Simulation summary

At the r²SCAN+rVV10 level, Nb on the Ga site at the 180° domain boundary on the (10-10) plane in wurtzite GaN (the zigzag inversion boundary IDB*, charge +2, one defect per 99 Å² of wall) shows a minimum Nb bond length at the lowest-energy domain-wall site of 1.93 Å, a Nb Bader charge at the energetically favored wall site of 2.40 e, a minimum bond length at Nb in the domain where the defect is lowest in energy of 1.95 Å and a net Bader charge of Nb in the lower-energy domain of 2.39 e.
At the r²SCAN+rVV10 level, the Nb_Li defect at the (11-20) 180° domain wall in R3c LiNbO3 (the Y wall, charge +4, defect at (0.25, 0.25, 0.25) of the non-polar parent's rhombohedral cell, one defect per 82 Å² of wall) shows a minimum Nb bond length at the lowest-energy domain-wall site of 1.89 Å, a Nb Bader charge at the energetically favored wall site of 2.85 e, a minimum bond length at Nb in the domain where the defect is lowest in energy of 1.89 Å and a net Bader charge of Nb in the lower-energy domain of 2.85 e.